Within DFT-r2SCAN, Sc2AuZn3 [Fmmm, #69] (remark: metallic, and in good metals electrons carry most of the heat) is found to have a bulk over shear modulus of 1.86, a longitudinal sound speed of 4.65 km/s, a transverse sound speed of 2.60 km/s, a mean sound speed of 2.90 km/s, a Debye temperature of 333 K and a minimum lattice thermal conductivity of 0.82 W/(m K).